formula	symmetry	functional	magnetic moment [μB/atom]
YMg3	Pm-3m	r2SCAN	0.00
Mn3Pd12Sb	P4/mmm	r2SCAN	0.93
MnVWO6	P-1	r2SCAN+U	0.00
ScHf	P-6m2	r2SCAN	0.11
LaFe9Ge4	I4/mcm	r2SCAN	1.71
Cs3ThNp2Se6	C2/m	r2SCAN+rVV10	0.72
Zr6Co2N	P21/c	r2SCAN	0.00
KCaPuBr6	P-31c	r2SCAN+rVV10	0.00
Zr3Co2Al5	P4/mbm	r2SCAN	0.00
NaSrPuCl6	P-31c	r2SCAN+rVV10	0.56
RbLiPuBr5	C2/c	r2SCAN+U	0.62
Mn2Pt9Ag	P4/mmm	r2SCAN	0.00
La4MgMo2O12	P-1	r2SCAN+U	0.00
Sc6Mn2Zn	Immm	r2SCAN	0.47
Y3BeCrS7	P63	r2SCAN	0.00
TlFeO2Br2	Pmm2	r2SCAN+U+rVV10	0.00
Na6VF8	Fm-3m	r2SCAN+U	0.20
AgNi4S8	F-43m	r2SCAN	0.05
Tl2CuBr4	P4/mmm	r2SCAN+rVV10	0.00
Zr4MoRu3	P4/mmm	r2SCAN	0.00
K4Ni3O6	P1	r2SCAN+U	0.00
ScCo2Sn2	Pmmn	r2SCAN	0.00
CrIr8	I4/mmm	r2SCAN	0.05
LaMnFeO5	Pbam	r2SCAN+U	0.25
RbPuGeSe4	P-1	r2SCAN+rVV10	0.71
MgNiP2O7	P-1	r2SCAN+U	0.00
C24H16HgMn2N4S6Sb2	P-1	r2SCAN+rVV10	0.00
La3CrIn3Ge2	P-62m	r2SCAN	0.00
K3Mn2Cl2F5	I4/mmm	r2SCAN+U	0.00
Mn3PS8	R-3m	r2SCAN+rVV10	0.00
YbCoIn5	P4/mmm	r2SCAN	0.00
WCrPt14	P4/mmm	r2SCAN	0.00